First-principles data

BN(C(CH3)(NCH3))(CH3)* → Me-amd* + B* on Ru(0001), Me-amd: N,N'-dimethylacetamidinate | rev-vdW-DF2 (remark: not checked against measurements) | reaction energy relative to isolated adsorbed species, without coadsorbate interactions: 0.62 eV
the reaction MoO(EtCp)* → Mo(EtCp)* + O* on Mo(110) | rev-vdW-DF2 (remark: this method puts whole depositions too far uphill) | reaction energy relative to isolated adsorbed species, without coadsorbate interactions: -0.01 eV
methylated amorphous SiO2 (a model of SiOCH), with 2.8 Si-CH3 and 1.4 OH per nm², reaction O-H* + MoCl5 → O-MoCl4* + HCl, 1.45 nm² cell | optB88-vdW//r²SCAN+rVV10 (remark: not checked against measurements; one patch of a glass that a learned potential made; the slab may have a lower form) | reaction energy from the separated reactants to the adsorbed products: -0.79 eV | overall reaction energy, separated reactants to separated products: -0.42 eV | energy of desorption of the volatile product: 0.37 eV
(100)-(2×1) Si0.5Ge0.5 with one F on each dimer atom, etch step (*Si)2(*SiF)GeF + F2(g) → (*Si)(*SiF)GeF2 + *SiF (F2 breaking the Ge-Si back bond), 1.22 nm² cell, Ge site starting with one 1.74 Å bond to F and 2.40, 2.41 and 2.46 Å bonds to Si | rev-vdW-DF2//r²SCAN+rVV10 (remark: not checked against measurements; one random arrangement of the alloy) | reaction energy from the separated reactants to the product: -6.08 eV
the reaction SiCl(CH3)2* → Si(CH3)2* + Cl* on Cu(111) | rev-vdW-DF2 (remark: not checked against measurements) | reaction energy relative to isolated adsorbed species, without coadsorbate interactions: 0.16 eV